{"compound": "clean (0001) facet of Ru", "system": "tetrakis(dimethylamido)hafnium adsorbed on a full inhibitor layer of benzenethiol (bound by PhSH → C6H5* + S* + ½ H2; 1.9 per nm²), in-plane cell area 1.57 nm²", "method": "transition-state theory on r²SCAN+rVV10", "remark": "not checked against measurements; with estimated vibrations", "Arrhenius activation energy of molecular desorption (250 °C) [eV]": 0.81, "log10 of the prefactor of molecular desorption in s⁻¹ (250 °C)": 19.1, "log10 of the rate constant of molecular desorption in s⁻¹ (150 °C)": 9.4, "log10 of the rate constant of molecular desorption in s⁻¹ (250 °C)": 11.2, "log10 of the rate constant of molecular desorption in s⁻¹ (350 °C)": 12.5}
{"compound": "a-HfO2 with a surface OH coverage of 6.7 per nm²", "system": "bis(ethylcyclopentadienyl)ruthenium adsorbed on a full inhibitor layer of butanethiol (bound by BuSH + OH* → C4H9S* + H2O; 3.3 per nm²), less one molecule per cell,, in-plane cell area 1.19 nm²", "method": "transition-state theory on ωB97M-V//r²SCAN+rVV10", "remark": "not checked against measurements; one patch of a glass that a learned potential made; with estimated vibrations", "Arrhenius activation energy of molecular desorption (250 °C) [eV]": 1.08, "log10 of the rate constant of molecular desorption in s⁻¹ (150 °C)": 5.4, "log10 of the rate constant of molecular desorption in s⁻¹ (250 °C)": 7.8, "log10 of the rate constant of molecular desorption in s⁻¹ (350 °C)": 9.5}
{"compound": "a-Al2O3 with a surface OH coverage of 7.2 per nm²", "system": "tricarbonyl(1,3-cyclohexadiene)ruthenium adsorbed, in-plane cell area 1.11 nm²", "method": "transition-state theory on optB88-vdW//r²SCAN+rVV10", "remark": "not checked against measurements; one patch of a glass that a learned potential made; the slab has a lower form", "Arrhenius activation energy of molecular desorption (250 °C) [eV]": 0.97, "log10 of the rate constant of molecular desorption in s⁻¹ (150 °C)": 6.7, "log10 of the rate constant of molecular desorption in s⁻¹ (250 °C)": 9.0, "log10 of the rate constant of molecular desorption in s⁻¹ (350 °C)": 10.5, "log10 of the rate constant of molecular desorption in s⁻¹ (450 °C)": 11.5}
{"compound": "bare W(110)", "system": "H2O adsorbed on a full inhibitor layer of chlorotrimethylsilane (bound by SiMe3Cl → SiC3H9* + Cl*; 2.0 per nm²), 1.48 nm² cell", "method": "transition-state theory on r²SCAN+rVV10", "remark": "this method missed its lab check on layers' densities and losses; includes a rearrangement of the surface", "Arrhenius activation energy of molecular desorption (250 °C) [eV]": 0.52, "log10 of the prefactor of molecular desorption in s⁻¹ (250 °C)": 16.0, "log10 of the rate constant of molecular desorption in s⁻¹ (150 °C)": 9.9, "log10 of the rate constant of molecular desorption in s⁻¹ (250 °C)": 11.1, "log10 of the rate constant of molecular desorption in s⁻¹ (350 °C)": 11.8, "log10 of the rate constant of molecular desorption in s⁻¹ (450 °C)": 12.4}